First-principles data

Calculations on one Al adatom at the triangular-microfaceted B step of the Rh(111) surface with transition-state theory on RPBE with PBEsol's prefactor (remark: the same calculation in r2SCAN+rVV10 missed its lab check on barriers) yield a jump rate per path over the step edge to the lower terrace at 25 °C of 6400 s⁻¹, a jump rate per path over the step edge to the lower terrace at 100 °C of 380000 s⁻¹, a jump rate per path over the step edge to the lower terrace at 250 °C of 3.9e+07 s⁻¹ and a jump rate per path over the step edge to the lower terrace at 400 °C of 5.2e+08 s⁻¹.